Computed values

[r2SCAN] substitutional Cu on the Al sublattice at the Σ3 (112)/[1-10] STGB in L1_2 Al3Sc, one segregated atom for every 1.64 nm² of boundary (remark: not checked against measurements): segregation energy from a substitutional site in bulk Al3Sc (negative if bound) (most stable site) = -0.03 eV
[r2SCAN] S substituting for Sc at the coincidence interface of Al3Sc(111) with N-terminated TiN(111), substituting on the most compressed Sc site, one solute atom per 0.87 nm², matched at 1:4 surface cells, rotated by 0°, TiN strained by -3.4% and -3.4% (remark: not checked against measurements; an idealized interface, with no sites tried inside the TiN; the solute relaxes over 1 Å off that site): segregation energy from a substitutional site in bulk Al3Sc (negative if bound) = -0.33 eV
[r2SCAN] Sc on the Al site at the coincidence interface between Al3Sc(111) and O-terminated α-quartz SiO2(0001), substituting on the most compressed Al site, one antisite atom per 0.87 nm², matched at 3:4 surface cells, rotated by 30°, SiO2 strained by 1.7% and 1.7% (remark: not checked against measurements; an idealized interface, with no sites tried inside the SiO2; the partner has distorted; a lower structure may exist): segregation energy from a substitutional site in bulk Al3Sc (negative if bound) = -1.90 eV
[r2SCAN] S occupying Al sites at the coincidence-lattice interface of Al3Sc(111) against Ta-terminated TaN(0001) (WC structure), substituting for Al 3.6 Å from the interface plane, one solute atom per 0.87 nm², matched at 1:4 surface cells, rotated by 0°, TaN strained by -1.6% and -1.6% (remark: not checked against measurements; an idealized interface, with no sites tried inside the TaN): segregation energy from a substitutional site in bulk Al3Sc (negative if bound) = -0.33 eV
[r2SCAN] Sc substituting for Al at the metastable form of the coincidence interface of Al3Sc(111) with N-terminated wurtzite AlN(000-1), substituting on the most open Al site, one antisite atom per 1.16 nm², matched at 4:13 surface cells, rotated by 13.9°, AlN strained by 3.2% and 3.2% (remark: not checked against measurements; an idealized interface, with no sites tried inside the AlN; the clean interface may be only metastable; the antisite atom relaxes over 1 Å off that site): segregation energy from a substitutional site in bulk Al3Sc (negative if bound) = -0.48 eV
[PBEsol] Al replacing Sc at the coincidence interface between Al3Sc(111) and Ru(0001), one antisite atom per 0.87 nm², matched at 3:13 surface cells, rotated by 16.1°, Ru strained by 2.7% and 2.7% (remark: not checked against measurements; an idealized interface, with no sites tried inside the Ru): segregation energy from a substitutional site in bulk Al3Sc (negative if bound) (most stable site) = -1.34 eV
[r2SCAN] Al substituting for Sc at the coincidence interface of Al3Sc(111) with Si-terminated 3C-SiC(111), substituting on the most open Sc site, one antisite atom per 1.16 nm², matched at 4:13 surface cells, rotated by 13.9°, SiC strained by 4.1% and 4.1% (remark: not checked against measurements; an idealized interface, with no sites tried inside the SiC): segregation energy from a substitutional site in bulk Al3Sc (negative if bound) = -0.42 eV